r²SCAN+rVV10 run on bare TiN(100), reaction Mo(CO)6 → Mo(CO)5* + CO* at a full inhibitor layer of pivalic acid (bound by tBuCOOH → C5H9O2* + ½ H2; 3.9 per nm²), less one molecule per cell,, 1.78 nm² cell finished: Bader charge of the reacting Ti atom at the transition state = 1.91 e, Bader charge of the reacting Mo atom at the transition state = 1.43 e, Bader charge of the reacting C atom at the transition state = 0.76 e